First-principles data

## ZnO (hexagonal, P63mc) with 2.78% Br occupancy on the O site (1.2×10²¹ cm⁻³), neutral dopants in a periodic supercell, undoped r2SCAN lattice parameters, without SOC
TASK on r2SCAN geometries results
remark: the same calculation in HSE06 missed its lab check
calculated band gap change of the undoped host at the same electron concentration in a jellium background: -0.068 eV
shift of the absorption edge to higher energy in the dopant-free host with the same number of extra electrons in jellium: 1.225 eV
optical mass of the pristine host at the same free-electron density with compensating jellium: 0.458 m_e
bare plasma frequency ωp of the dopant-free host with equally many electrons in jellium: 1.88 eV